Computed values

Q: What does MACE-MPA-0 (machine-learned potential) give for cubic Ca1 Cr1 O6 Sn1 Sr1 (F4̄3m)?
A: The lowest zone-center optical phonon frequency (negative if imaginary) is -199.9 1/cm.

Q: What does PET-MAD-S 1.6 (machine-learned potential) give for monoclinic Al1 Cu1 Sc1 Se2 Te2 (C2)?
A: The lowest zone-center optical phonon frequency (negative if imaginary) is 45.17 1/cm.

Q: What does PET-OMAD-S (machine-learned potential) give for hexagonal C2 In1 Sc4 Sn1 (P6̄m2)?
A: The lowest zone-center optical phonon frequency (negative if imaginary) is 53.56 1/cm.

Task: estimate the GGA-PBEsol result for rhombohedral O8 Sb1 V3 Zn2 (R3̄m) (remark: not the ground state).
Answer: lowest zone-center optical phonon frequency (negative if imaginary) 92.40 1/cm

Q: What does MACE-MPA-0+D3(BJ) (machine-learned potential) give for Y4Bi2Se9 (P-1)?
A: The lowest zone-center optical phonon frequency (negative if imaginary) is 46.22 1/cm.

Task: estimate the MACE-MPA-0 (machine-learned potential) result for orthorhombic Ni1 Pd1 Se2 (Pnnm).
Answer: lowest zone-center optical phonon frequency (negative if imaginary) -70.43 1/cm

Task: estimate the LDA result for β-InSe ([0001] axis strained uniaxially by -2%).
Answer: lowest zone-center optical phonon frequency (negative if imaginary) 22.69 1/cm

Task: estimate the MACE-MPA-0 (machine-learned potential) result for trigonal Ge2 Nb1 O14 Sc3 Sr3 (P321).
Answer: lowest zone-center optical phonon frequency (negative if imaginary) 21.95 1/cm

Task: estimate the MACE-MPA-0 (machine-learned potential) result for trigonal Ag2 Cr2 Se6 Ti1 (P3̄1m).
Answer: lowest zone-center optical phonon frequency (negative if imaginary) 26.62 1/cm

Task: estimate the GGA-PBEsol result for rhombohedral O8 Rb2 Se2 Sn1 (R3̄m).
Answer: lowest zone-center optical phonon frequency (negative if imaginary) -30.36 1/cm, average ε_∞ 3.492, zero-frequency electronic refractive index (directional average) 1.869 and optical birefringence (extraordinary minus ordinary) -0.145

Q: What does PET-MAD-S 1.6 (machine-learned potential) give for tetragonal Nb1 O5 Sb1 (P4/nmm)?
A: The lowest zone-center optical phonon frequency (negative if imaginary) is -98.92 1/cm.

Task: estimate the LDA result for cubic Cd5 Sr1 (F4̄3m).
Answer: lowest zone-center optical phonon frequency (negative if imaginary) 56.54 1/cm

Task: estimate the HSE result for LaP2 (Fm-3m).
Answer: lowest zone-center optical phonon frequency (negative if imaginary) 182.5 1/cm

Task: estimate the GGA-PBEsol result for RuNi2Ga (P4/mmm).
Answer: lowest zone-center optical phonon frequency (negative if imaginary) 120.6 1/cm

Task: estimate the GGA-PBEsol result for CaCuBi (P4/nmm).
Answer: lowest zone-center optical phonon frequency (negative if imaginary) 26.04 1/cm

Q: What does HISS give for tetragonal Fe1 Hf1 Si1 (P4/nmm)?
A: The lowest zone-center optical phonon frequency (negative if imaginary) is 102.3 1/cm.

Q: What does PET-MAD-S 1.6+D3(BJ) (machine-learned potential) give for tetragonal Be1 Hg2 Te4 Zn1 (P4̄m2)?
A: The lowest zone-center optical phonon frequency (negative if imaginary) is 25.04 1/cm.

Q: What does r²SCAN give for tetragonal Ge2 Pt2 Y1 (P4/nmm) (at 3 gigapascals) (remark: doubtful: it relaxed to a cell whose proportions differ from the given one's by over 8%)?
A: The lowest zone-center optical phonon frequency (negative if imaginary) is 49.12 1/cm.

Task: estimate the PBEsol0 result for AgIn4I5 (R-3m).
Answer: lowest zone-center optical phonon frequency (negative if imaginary) 24.22 1/cm